DFT results

Crystal & Symmetry & System & Functional & Remark & Principal ²⁹Si hyperfine value (smallest in size) [MHz] & Principal ²⁹Si hyperfine value (middle in size) [MHz] & Principal ²⁹Si hyperfine value (largest in size) [MHz] \\
\hline
diamond cubic Si & Fd-3m & S on Si's site next to interstitial Ni, charge +1, spin 1/2, about C1 symmetry, nucleus: Si with 4 Si at 2.35 to 2.36 Å, 4.64 Å from the atom with the most spin & HSE06 & the isotropic part lacks core polarization & -33.3 & -34.4 & -41.9 \\